When interstitial Mn in TaC [Fm-3m] is calculated with RPBE on r2SCAN geometries, the magnetic moment of Mn is 1.03 μB.

We ran scalar-relativistic r2SCAN on the isolated neutral Te–Re diatomic system (lowest state identified, spin-unrestricted SCF) and found that its net number of unpaired spins (0.4 Å apart) is 1, its net number of unpaired spins (0.6 Å apart) is 1, its net number of unpaired spins (0.7 Å apart) is 1, its net number of unpaired spins (0.8 Å apart) is 1, its net number of unpaired spins (0.9 Å apart) is 1 and its net number of unpaired spins (1 Å apart) is 1.

We ran DFT-HSE06 on NaSi6 [Cmcm] (r2SCAN-relaxed structure, a < b < c) and found that its mean Fermi velocity is 8.20 ×10⁵ m/s.

When the reaction CH2NH* → CH2* + NH* on Si-terminated PtSi(011) (axes b < a < c) is calculated with r2SCAN+rVV10//rev-vdW-DF2 (remark: not checked against measurements; the surface itself rearranges), the reaction energy (each species adsorbed separately) is 0.75 eV.

We ran transition-state theory on ωB97M(2)//PBE0-D3(BJ) on the gas-phase reaction InCl2(NHiPr) → InHCl2 + HN=CMe2 (remark: not checked against measurements) and found that its log10 of the high-pressure rate constant in s⁻¹ (200 °C) is -2.4, its log10 of the high-pressure rate constant in s⁻¹ (300 °C) is 0.3 and its log10 of the high-pressure rate constant in s⁻¹ (400 °C) is 2.2.

We ran r2SCAN+rVV10//rev-vdW-DF2 on CH3O adsorbed on Cu(111) (remark: the same calculation in rev-vdW-DF2 missed its lab check) and found that its formation energy (against CH4(g), H2O(g) and H2(g)) is 0.75 eV.

We ran optB88-vdW//rev-vdW-DF2 on the dissociation step Mo(HF)(NH)F2(ad) → Mo(NH)F2(ad) + HF(ad) on β-Mo2N(001) with mixed Mo/N termination (remark: the same calculation in rev-vdW-DF2 missed its lab check) and found that its activation barrier from the adsorbed reactant is 0.37 eV.

We ran optB88-vdW//rev-vdW-DF2 on the conversion of TaNCl3* + H* to TaNCl2* + HCl* on the N termination of ε-TaN(10-11) (remark: the same calculation in rev-vdW-DF2 missed its lab check; probably too high; only an estimate, as no saddle converged; a reactant or product has no intact minimum) and found that its activation barrier from the separately adsorbed reactants is 3.11 eV.

When the ligand transfer F* + AlCl(CH3)2 → Cl* + AlF(CH3)2, which hands Cl to a top Al atom (originally bonded to 3 O and 3 F) on fluorinated α-Al2O3(0001) with 15.3×10¹⁴ F/cm² (A = 1.37 nm² per surface cell) is calculated with rev-vdW-DF2//r2SCAN+rVV10 (remark: not checked against measurements; a surface atom is also pulled from its site), the reaction energy (from the separated reactants to the adsorbed products, before desorption) is 0.62 eV.

When GeCl4 adsorbed on TiN(111), with a full layer of NH in the places of the next N (coverage 1.08 per nm², intact) is calculated with vdW-DF2 (remark: not checked against measurements; an idealized termination; at best metastable, as a reacted form is lower in r2SCAN+rVV10), the adsorption energy (negative if bound) is -1.17 eV.

When an O atom (bonded to 4 In; 2.80 Å from the defect) at an O vacancy holding two H (charge +2; as one H on metal and a hydroxyl; the missing O was bonded to 3 In; nearest metals In at 2.1 Å, In at 2.1 Å, In at 2.3 Å, In at 3.4 Å and In at 3.6 Å) in amorphous indium-zinc oxide (5:1 In:Zn) is calculated with DFT-r2SCAN (remark: not checked against measurements; a learned potential made the glass; includes a lasting rearrangement of the glass; without the cell's charged background, about 0.2 eV higher per unit of positive charge; with the core hole its sign may differ), the initial-state O 1s binding-energy shift (relative to its element's mean in the defect-free film) is 0.14 eV and the initial-state O 1s binding-energy shift (relative to the same atom without the defect) is 0.28 eV.

We ran CCSD(T)//ωB97X-D3(BJ) on the gas-phase dissociative ionization e⁻ + AlF3(NCMe) → AlF3 + MeCN⁺ + 2 e⁻ (NCMe: acetonitrile) (remark: not checked against measurements) and found that its thermochemical threshold energy at 0 K is 13.47 eV.

When the reaction O-[C4H12NSi]* + Ti(NMe2)4 → O-Ti(NMe2)3* + [C4H12NSi]NMe2 (Ti(NMe2)4 = tetrakis(dimethylamido)titanium) at a full inhibitor layer of bis(dimethylamino)dimethylsilane (bound by SiMe2(NMe2)2 + H* → SiC4H12N* + C2H7N; 2.1 per nm²), less one molecule per cell, on amorphous SiO2 with 4.1 OH per nm² (1.45 nm² cell, gas at 10 Pa) is calculated with transition-state theory on optB88-vdW//r2SCAN+rVV10 (remark: not checked against measurements; a higher saddle may lie on the way; an unconfirmed saddle; one patch of a glass that a learned potential made; the reference layer relaxed to a lower form; the slab has a lower form; with estimated vibrations), the log10 of the net rate per site in s⁻¹, ignoring competing reactions (150 °C) is -9.7, the log10 of the net rate per site in s⁻¹, ignoring competing reactions (250 °C) is -8.4 and the log10 of the net rate per site in s⁻¹, ignoring competing reactions (350 °C) is -7.5.

We ran r2SCAN-D4//PBE0-D3(BJ) on the gas-phase reaction Al(N(CH3)2)2(CH3O) → Al(N(CH3)2)(CH3O) + N(CH3)2 (remark: not checked against measurements) and found that its reaction enthalpy at 298 K is 346.2 kJ/mol.

We ran r2SCAN+rVV10 on one Ti atom on free-standing monolayer 1H-MoS2 with Re in place of one Mo (remark: this method missed its lab check; a lower state that displaces an atom of the sheet isn't counted) and found that its binding energy (at its deepest site, against the free atom, positive if bound) is 3.00 eV, its energy relative to bulk Ti (at its deepest site) is 1.88 eV and its energy relative to an adatom on the pristine sheet (at its deepest site) is -0.55 eV.

When an O atom (neighbours In at 2.02 Å (which has 5 O), In at 2.05 Å (5 O), In at 2.17 Å (5 O); 2.24 Å from the defect) at an O vacancy (charge +2; the missing O was bonded to 3 In; nearest metals In at 2.3 Å, In at 2.6 Å, In at 2.7 Å, Ga at 2.8 Å and Ga at 3.1 Å) in amorphous InGaZnO4 (cooled at 3 K/ps) is calculated with HSE06 ΔSCF on r2SCAN geometries (remark: not checked against measurements; a learned potential made the glass; without the cell's charged background, about 0.2 eV higher per unit of positive charge), the core-level O 1s binding-energy shift (relative to its element's mean in the defect-free film) is -0.09 eV.